First-principles data

According to r²SCAN, InGaAlVAs4 (Pm) (uniaxial strain ε = +0.8% along [100]) has a maximum local spin moment of 1.924 μ_B, an elastic strain energy of 0.414 meV atom⁻¹ and a uniaxial stress σ (positive in tension) of 0.681 GPa.
At the DD-RSH-CAM level, PbMnF6 (R-3) shows a maximum local spin moment of 3.127 μ_B.